We ran r²SCAN molecular dynamics on the recoil ejection of HfBr2 from the surface of amorphous HfO2 with 6.7 OH per nm², then with OH replaced by Br at 6.7 per nm² (kick along the outward normal to the group HfBr2 as a whole, which has 2 Hf-O and 1 Hf-Br bonds to the surface and whose Hf lies 2.07 Å below the highest atom, 1.19 nm² cell at 0 K) (remark: not checked against measurements; it probably comes clear as an ion, and the cost of making it neutral is counted; may be off, as the trajectory didn't conserve energy well; a learned potential made the glass) and found that its outward kinetic energy left to the HfBr3O once it has escaped (estimated after a recoil of 11.31 eV) is 0.04 eV.